DFT results

(111) face of silicon with every top atom singly terminated by hydrogen and a subsequent HF loading of 0.9 nm⁻², recoil ejection of H from the surface, H atom 0.69 Å below the topmost atom, with 1 H-Si bond to the surface, 3.647 eV recoil along the outward surface normal, 1.15 nm² cell, 0 K, single trajectory by r2SCAN molecular dynamics => maximum restoring force F$_{max}$ on H 2.88 eV/Å, outward normal displacement of H at peak force 0.62 angstrom, emission angle with respect to the normal at the moment the hydrogen escapes the surface 27 deg, surface-parallel component of the H kinetic energy at escape 0.03 eV, slab kinetic energy at the moment of H escape 0.03 eV, max. displacement in the slab as the H gets clear 0.09 angstrom